Computed values

AuCTa2 (R-3m); r2SCAN meta-GGA; elastic constant (C11): 365 GPa; elastic constant (C12): 143 GPa; elastic constant (C13): 168 GPa; elastic constant (C33): 381 GPa; elastic constant (C44): 97.9 GPa; elastic constant (C14): 37.6 GPa
C10H15ClN4OSZn (P-1); r2SCAN+rVV10; electron mass (at 24° from [1−10]): 15 m_e